orthorhombic Pb$_5$STe$_3$Se (Imm2, no. 44) by DFT-HSE06 -> V/N 31.9 Å³ per atom
monoclinic PbGe$_3$STe$_3$ (Cm, no. 8) by WC -> V/N 26.0 Å³ per atom
monoclinic intermetallic Pt$_5$Sn (C2/m, no. 12) by DFT-r2SCAN -> V/N 16.0 Å³ per atom
orthorhombic KGeNO (Pca2$_1$, no. 29) by DFT-HSE06 -> V/N 15.2 Å³ per atom